Simulation summary

| Crystal | System | Functional | Remark | Result |
|---|---|---|---|---|
| free-standing ZrO2 slab (parent phase: monoclinic P21/c, orientation: (-111), cation layers: 5) | H2O coverage of 4 per 44 Å² on each side | r2SCAN+rVV10 | not checked against measurements | effective coordination number in cation layer 1 (counted from the surface, mean of both faces) 6.7; effective coordination number in cation layer 2 (counted from the surface, mean of both faces) 6.7; effective coordination number in cation layer 3 (counted from the surface, mean of both faces) 6.7 |
| free-standing (011) slab of polar orthorhombic (Pca21) HfO2 with 12 cation layers | polar axis ∥ c, adsorbate-free | r2SCAN+rVV10 | not checked against measurements; it may have no barrier to the lower form; only metastable | effective coordination number in cation layer 1 (counted from the polarization's positive face) 4.7; effective coordination number in cation layer 2 (counted from the polarization's positive face) 6.0; effective coordination number in cation layer 3 (counted from the polarization's positive face) 6.7; effective coordination number in cation layer 4 (counted from the polarization's positive face) 6.8; effective coordination number in cation layer 5 (counted from the polarization's positive face) 6.5; effective coordination number in cation layer 6 (counted from the polarization's positive face) 6.5 |
| free-standing (010) slab of nonpolar orthorhombic (Pbcn) Hf0.5Zr0.5O2 with 4 cation layers | clean slab, Hf and Zr on alternating planes, indexed to a 4.9 × 5.7 × 5.2 Å bulk cell | r2SCAN+rVV10 | not checked against measurements | effective coordination number in cation layer 1 (counted from the face with the higher vacuum level) 4.7; effective coordination number in cation layer 2 (counted from the face with the higher vacuum level) 5.7; effective coordination number in cation layer 3 (counted from the face with the higher vacuum level) 5.7; effective coordination number in cation layer 4 (counted from the face with the higher vacuum level) 4.8 |